Computed values

| Crystal | Case | Method | Remark | Result |
|---|---|---|---|---|
| amorphous Si3N4 with 4.3 NH2 and 4.3 NH per nm² | MoO2Cl2 adsorbed on a full inhibitor layer of 1,2-ethanedithiol (bound by ethanedithiol + NH2* → C2H5S2* + NH3; 3.4 per nm²), less one molecule per cell,, 1.16 nm² cell | ωB97M-V//r2SCAN+rVV10 | not checked against measurements; one patch of a glass that a learned potential made; the reference layer relaxed to a lower form; the slab has a lower form | molecular adsorption energy, E(surface + molecule) − E(surface) − E(molecule) -0.96 eV |
| amorphous InGaZnO_x (In/Ga/Zn molar ratio 4/2/3) | Ga atom (bonded to 4 O at 1.79 to 1.88 Å), pristine, quenched model 2 | HSE06 on r2SCAN geometries | such values missed their lab check; a learned potential made the glass | quadrupole interaction constant C_Q of the ⁷¹Ga nucleus -19.8 MHz |
| (2×1)-O/Mo(110) with 1/2 ML of O at 3-fold sites | reaction H2 → H* + H* (with one H going to the surface's O), 1.12 nm² surface unit cell, gas-phase pressure of 10 Pa | transition-state theory on optB88-vdW//r2SCAN+rVV10 | r2SCAN+rVV10 missed its lab check on barriers; the product can fall back, so it assumes a further step that takes 1 s; with estimated vibrations | log₁₀ of the net reaction rate per surface site (s⁻¹) at 150 °C, side reactions ignored -9.9; log₁₀ of the net reaction rate per surface site (s⁻¹) at 250 °C, side reactions ignored -10.1; log₁₀ of the net reaction rate per surface site (s⁻¹) at 350 °C, side reactions ignored -10.2; log₁₀ of the net reaction rate per surface site (s⁻¹) at 450 °C, side reactions ignored -10.3 |
| CNH adsorbed on Si-terminated TaSi2(10-12) | - | rev-vdW-DF2 | - | nearest surface Si distance from adsorbate C 1.85 Å; nearest surface Ta distance from adsorbate C 2.29 Å; nearest surface Si distance from adsorbate N 1.87 Å; nearest surface Ta distance from adsorbate N 2.33 Å; C–N bond length in the adsorbate 1.41 Å; N–H bond length in the adsorbate 1.03 Å |
| vacuum-separated Hf0.5Zr0.5O2 (101) slab containing 8 cation planes and constructed from the non-centrosymmetric orthorhombic structure (space group Pca2_1) | polarization along c, alternating Hf and Zr planes, 3 O replaced by NH per 37 Å² cell on each surface | r2SCAN+rVV10 | not checked against measurements; includes the effect of the field from its faces' net charge; it may have no barrier to the lower form; only metastable | half the slab's total excess 2D stress along the 5.04 Å lattice vector (tensile positive) -4.37 N/m; excess stress per surface transverse to the 5.04 Å cell edge (positive values tensile) 2.00 N/m; magnitude of the excess stress σxy per face (x along the 5.04 Å cell edge) 1.89 N/m |
| interstitial F at the coincidence interface of tetragonal MoSi2(110) with Ti-terminated TiN(111) | area per solute 0.71 nm², supercell with 4:9 surface cells, rotation angle 0.1°, in-plane strains in TiN of 0.9% and 0.6% | RPBE | the same calculation in r2SCAN missed its lab check; an idealized interface, with no sites tried inside the TiN; the conductor would break within itself first | Rice-Wang change in work of separation per solute atom, solute on the TiN fracture surface (negative if embrittling) -3.91 eV |
| bare RuAl(110) | In atom (in CH3In; bonded to C, and to 2 Ru and 2 Al of the surface) of reacted InMe3 (split into CH3In (on Al and Ru) and 2 × CH3 (on Al and Ru)), coverage 1.00 per nm² | PBEsol ΔSCF on r2SCAN+rVV10 geometries | not checked against measurements; other products may be lower | core-level In 3d5/2 binding-energy shift (relative to In bonded to 3 C in gaseous InMe3, after adding the adsorbate-free surface's work function) -1.90 eV |
| SiCl(CH3)2* → SiClCH3* + CH3* on W(110) | - | harmonic transition-state theory on rev-vdW-DF2 | this method missed its lab check on barriers; further bonds break past the saddle | log₁₀ of the forward rate constant kf (s⁻¹) at 200 °C 7.5; log₁₀ of the forward rate constant kf (s⁻¹) at 300 °C 8.4; log₁₀ of the forward rate constant kf (s⁻¹) at 400 °C 9.1; log10 of the reverse rate constant in s⁻¹ at 300 °C, per site at unit coverages 7.1 |
| isolated neutral Ca–Hf diatomic system | lowest electronic state found, classical scattering, repulsive part of the potential, vs. center-of-mass energy | scalar-relativistic CCSD(T) | not checked against measurements | σMT(E = 100 eV) 4.29 Å²; σMT(E = 300 eV) 2.62 Å²; σMT(E = 1000 eV) 1.42 Å² |
| the gas-phase dissociative ionization e⁻ + PtBr → Pt + Br⁺ + 2 e⁻ | - | ωB97M-V//ωB97X-D3(BJ) | not checked against measurements; includes a large, rough spin-orbit shift; a ground state's spin is unsure | reaction threshold energy from thermochemistry at 0 K 14.60 eV |
| 4H-SiC(0001), with one H on each top Si atom, after adsorbing 2.0 HCl per nm² | 0.98 nm² supercell | r2SCAN+rVV10 | a rebuilt layer, which a real surface needn't reach; on the hexagonally stacked one of this polytype's two terraces | Bader charge state (average net charge) of newly added H attached to 1 C 0.00 e; mean H-C bond length for added hydrogen bonded to 1 C 1.082 Å |
| CH3O(ads) → CH3(ads) + O(ads) on NiSi(010) (Ni/Si termination, b < a < c) | - | harmonic transition-state theory on optB88-vdW//rev-vdW-DF2 | the same calculation in rev-vdW-DF2 missed its lab check on barriers | log₁₀ of the forward rate constant kf (s⁻¹) at 200 °C 1.0; log₁₀ of the forward rate constant kf (s⁻¹) at 300 °C 3.2; log₁₀ of the forward rate constant kf (s⁻¹) at 400 °C 4.9; log10 of the reverse rate constant in s⁻¹ at 300 °C, per site at unit coverages -7.9 |